DFT results

According to DD-PBE0 on r²SCAN geometries, an excess Na atom in non-crystalline Zr2Al2O7 (charge q = +1, EF − E_VBM = Eg/2, mean of the per-cell minimum-energy sites) (remark: not checked against measurements; a learned potential made the glass) has an insertion energy relative to an isolated Na atom of -2.51 eV.
At the r²SCAN+rVV10 level, one Kr atom in amorphous AlN (at one cell's lowest site, centred 0.79 Å from the nearest atom of the undisturbed glass, closest contact Kr to Al 2.55 Å) (remark: not checked against measurements; a learned potential made the glass; bonds of the glass change) shows an E_sol (vs. free gas, < 0 if bound) of 3.65 eV and a ZPE term in the dissolution energy of 0.03 eV.
At the PBEsol on rescaled r²SCAN geometries level, a C_i center in copper dialuminide [I4/mcm] (energetically favored site, carbon surrounded by 4 Al, supplied by CH4 decomposition giving off H2) (remark: not checked against measurements) shows a solution energy without ZPE correction of 2.66 eV and an energy of dissolution (r2SCAN ZPVE included) of 2.11 eV.
According to DD-PBE0 on r²SCAN geometries, an extra Ru atom in amorphous In2O3 (charge -1, Fermi level at mid-gap, mean over cells' lowest sites) (remark: not checked against measurements; a learned potential made the glass; charge or spin leaves the guest in some cells; an electronic state is unsure) has an insertion energy relative to an isolated Ru atom of -2.16 eV.
According to RPBE on r²SCAN geometries, a Li_Ta center in tantalum heminitride [P-31m] (remark: not checked against measurements) has a Li impurity formation energy, referenced to bulk Li and bulk Ta of 0.78 eV.
At the PBEsol on rescaled r²SCAN geometries level, the C–vacancy complex in elemental ruthenium [P63/mmc] (C coordinated by 5 Ru, vacancy formation energy included, C referenced to diamond) (remark: not checked against measurements) shows a solution energy without ZPE correction of 3.66 eV.
According to DD-PBE0 on r²SCAN geometries, one Bi atom dissolved in the fluorosilicate dielectric (SiOF) with 7% F (q = 0, ensemble mean over amorphous models, lowest-energy site in each) (remark: not checked against measurements; the glass is a bond-switching model) has an insertion energy relative to an isolated Bi atom of 0.46 eV.
According to RPBE on r²SCAN geometries, a Co_i center in niobium(III) nitride [P-6m2] (remark: not checked against measurements) has a solution energy of Co relative to bulk Co of 5.73 eV.
At the rev-vdW-DF2 on r²SCAN+rVV10 geometries level, one He atom in phosphosilicate glass (PSG) with P:Si = 1:8 (Si32P4O74 model) (lowest-energy interstitial site of one cell, centre 3.26 Å from the nearest pristine host atom, shortest contact with the host He···O 3.26 Å) (remark: not checked against measurements; the glass is a bond-switching model) shows an E_sol (vs. free gas, < 0 if bound) of -0.07 eV.
At the r²SCAN level, Co on Ru's site in RuTi [Pm-3m] (remark: not checked against measurements) shows a Co impurity formation energy, referenced to bulk Co and bulk Ru of 1.01 eV.
According to PBEsol on r²SCAN geometries, an Ag_i center in tungsten hemicarbide [P-31m] (remark: not checked against measurements) has a solution energy of Ag relative to bulk Ag of 5.95 eV.
According to HSE06 on r²SCAN geometries, an added Mg atom in a-SiN:H (H content 20 at.%) (q = 0, ensemble mean over amorphous models, lowest-energy site in each) (remark: not checked against measurements; the glass is a bond-switching model; the guest binds to a flaw of the glass in some cells) has an insertion energy relative to an isolated Mg atom of -2.16 eV.
At the r²SCAN level, a Cu_N center in dimolybdenum nitride [I41/amd] (chemical potentials bounded by the elemental phases or spontaneous vacancy formation, competing compounds not considered) (remark: not checked against measurements; the host's order may not be its lowest; the perfect host can distort, which makes this less sure) shows an E_sol(Cu), Mo-rich, μ_Cu = E_bulk(Cu) of 4.23 eV and an E_sol(Cu), N-rich, μ_Cu = E_bulk(Cu) of 4.27 eV.
According to PBEsol on r²SCAN geometries, an excess In atom in non-crystalline Ru50Ta50 (seeded in the largest open-volume sites and relaxed, site-averaged) (remark: not checked against measurements; a learned potential made the glass) has a solution energy relative to bulk In of 0.99 eV.
At the PBE0-D3(BJ) on r²SCAN+rVV10 geometries level, one N2 molecule in amorphous phase of Al2SiO5 (lowest-energy interstitial site of one cell, centre 2.49 Å from the nearest pristine host atom, shortest contact with the host N···O 2.60 Å) (remark: not checked against measurements; a learned potential made the glass; bonds of the glass change; counted from a lower form of the glass) shows an E_sol (vs. free gas, < 0 if bound) of 0.60 eV.
According to RPBE on r²SCAN geometries, Ir on Al's site in TiAl3 [I4/mmm] (the lowest of the inequivalent sites) (remark: not checked against measurements) has an Ir impurity formation energy, referenced to bulk Ir and bulk Al of -0.41 eV.
According to r²SCAN, a C_i center in iridium [Fm-3m] (C in its ground-state site, adjacent to 6 Ir, carbon reference state: diamond) (remark: this method missed its lab check on heats of solution) has a solution energy without ZPE correction of 2.76 eV.
According to r²SCAN+rVV10 on r²SCAN geometries, an excess Ga atom in non-crystalline Al2O3 (charge q = +3, EF − E_VBM = Eg/2, mean of the per-cell minimum-energy sites) (remark: not checked against measurements; a learned potential made the glass) has a solution energy relative to bulk Ga of 1.36 eV and an insertion energy relative to an isolated Ga atom of -1.67 eV.
According to PBEsol on r²SCAN geometries, an excess Zn atom in non-crystalline Al2SiO5 (charge q = +1, EF − E_VBM = Eg/2, mean of the per-cell minimum-energy sites) (remark: not checked against measurements; a learned potential made the glass) has a solution energy relative to bulk Zn of 1.55 eV and an insertion energy relative to an isolated Zn atom of -0.04 eV.
According to rev-vdW-DF2 on r²SCAN+rVV10 geometries, one N2 molecule in amorphous phase of Al2O3 (lowest-energy interstitial site of one cell, centre 2.32 Å from the nearest pristine host atom, shortest contact with the host N···Al 2.14 Å) (remark: not checked against measurements; a learned potential made the glass; for the intact gas, which may also react with the glass) has an E_sol (vs. free gas, < 0 if bound) of 0.91 eV.
At the r²SCAN level, B trapped at a vacancy of Os in OsAl [Pm-3m] (B next to 7 Os and 1 Al, one Al atom moved from its own site to a site of Os, including the vacancy's formation, B taken from α-rhombohedral B, removed Os referred to the pure element) (remark: not checked against measurements) shows a solution energy without ZPE correction of 1.91 eV.
According to optB86b-vdW on r²SCAN geometries, a Fe_Si center in nickel monosilicide [Pnma] (chemical potentials bounded by the elemental phases or spontaneous vacancy formation, competing compounds not considered) (remark: not checked against measurements) has an E_sol(Fe), Ni-rich, μ_Fe = E_bulk(Fe) of 0.76 eV and an E_sol(Fe), Si-rich, μ_Fe = E_bulk(Fe) of 1.74 eV.
According to optB86b-vdW on r²SCAN geometries, a Cu_Ta center in elemental tantalum [Im-3m] (remark: not checked against measurements) has a solution energy of Cu relative to bulk Cu of 0.71 eV.
According to PBE0-D3(BJ) on r²SCAN+rVV10 geometries, one HF molecule in SiN:H (amorphous, H content 20 at.%, model Si44N62H26) (lowest-energy interstitial site of one cell, centre 2.12 Å from the nearest pristine host atom, shortest contact with the host H···N 1.61 Å) (remark: not checked against measurements; the glass is a bond-switching model; for the intact gas, which may also react with the glass) has an E_sol (vs. free gas, < 0 if bound) of -0.69 eV.
At the r²SCAN level, H trapped at a vacancy of Ti in Ti2AlC [P63/mmc] (H next to 3 Ti, one Al atom moved from its own site to a site of Ti, including the vacancy's formation, H taken from H2 gas, removed Ti referred to the pure element) (remark: not checked against measurements) shows a solution energy without ZPE correction of 3.42 eV and a heat of solution with zero-point correction of 3.49 eV.
According to r²SCAN+rVV10 on r²SCAN geometries, an extra indium atom in a bond-switched, ordinary-density glassy SiO2 model (q = 0, ensemble mean over amorphous models, lowest-energy site in each) (remark: not checked against measurements; the glass is a bond-switching model) has a solution energy relative to bulk In of 2.00 eV and an insertion energy relative to an isolated In atom of -0.64 eV.
According to r²SCAN, amorphous SiOCN with 11% H and one added Co atom (charge q = +1, EF − E_VBM = Eg/2, mean of the per-cell minimum-energy sites) (remark: not checked against measurements; the glass is a bond-switching model) has a solution energy relative to bulk Co of 2.59 eV and an insertion energy relative to an isolated Co atom of -2.04 eV.
According to r²SCAN, an extra Co atom in porous organosilicate glass (SiCOH) with two methyl groups to three Si (charge 0, mean over cells' lowest sites) (remark: not checked against measurements; the glass is a bond-switching model) has a solution energy relative to bulk Co of 3.37 eV and an insertion energy relative to an isolated Co atom of -1.26 eV.
According to PBEsol on r²SCAN geometries, a Co_Si center in pentatitanium trisilicide [P63/mcm] (remark: not checked against measurements) has a Co impurity formation energy, referenced to bulk Co and bulk Si of 2.04 eV.
At the RPBE on rescaled r²SCAN geometries level, F trapped at a vacancy of W in WN [Pm-3m] (F next to 3 W, host N displaced off the lattice sites, including the vacancy's formation, F taken from HF with release of H2, removed W referred to the pure element) (remark: not checked against measurements) shows a solution energy without ZPE correction of 2.71 eV and an energy of dissolution (r2SCAN ZPVE included) of 2.67 eV.
At the PBEsol on r²SCAN geometries level, densified glassy SiO2 with a single Na interstitial (charge q = +1, EF − E_VBM = Eg/2, mean of the per-cell minimum-energy sites) (remark: not checked against measurements; the glass is a bond-switching model) shows a solution energy relative to bulk Na of -1.79 eV and an insertion energy relative to an isolated Na atom of -2.94 eV.
At the optB86b-vdW on r²SCAN geometries level, an Ag_Re center in rhenium [P63/mmc] (remark: not checked against measurements) shows a solution energy of Ag relative to bulk Ag of 1.73 eV.